First-principles data

SevenNet-0 (machine-learned potential) gives RbNa3Li4O4 (Pm) (remark: doubtful: the cell and its end members may not have kept one structure) an energy of mixing ΔE_mix (reference states: RbLiO and NaLiO, both in space group Pnma) of 34.09 meV atom⁻¹.